{"compound": "ordered MgSe₀.₇₅Te₀.₂₅", "space_group": "Cm", "system": "+3% biaxial strain parallel to (001)", "method": "PBEsol", "volume [Å³/atom]": 28.5}
{"compound": "Na₃Hg", "space_group": "Fm-3m", "system": "pressure: 3 GPa", "method": "PET-OMat-S (machine-learned potential)", "volume [Å³/atom]": 24.6}
{"compound": "AgBaF3", "space_group": "Pm-3m", "method": "PBEsol+D3(BJ)", "calculated band gap [eV]": 0.00}
{"compound": "GaS", "system": "isolated sheet", "method": "HSE06@PBE", "calculated smallest direct gap [eV]": 3.685}
{"compound": "CoFe", "space_group": "Cmmm", "system": "+1.5% uniaxial strain parallel to [100]", "measured": "unstrained CoFe (CuZn type, Pm-3m): ordered moment 3 μB (for Fe, ordered state)", "method": "WC", "density of states within about 0.2 eV of the Fermi level [states/eV per atom]": 0.899, "mean Fermi velocity [10⁵ m/s]": 3.636, "spin polarisation near the Fermi level [%]": -60.52, "largest spin moment on one atom [μB]": 2.580}
{"compound": "CoNiSb₆", "space_group": "C2/m", "system": "+2% biaxial strain parallel to (001)", "method": "PBE", "remark": "doubtful", "density of states within about 0.4 eV of the Fermi level [states/eV per atom]": 0.423}
{"compound": "ordered Ni₂In₀.₅Ga₀.₅Zn", "space_group": "Pmmm", "method": "PET-OMat-S (machine-learned potential)", "remark": "without LO-TO splitting", "highest zone-center phonon [cm-1]": 255}
{"compound": "AlNbO₄", "space_group": "P2₁/c", "method": "PBEsol", "transverse speed of sound in a polycrystal [km/s]": 4.130, "elastic Debye temperature [K]": 653.6}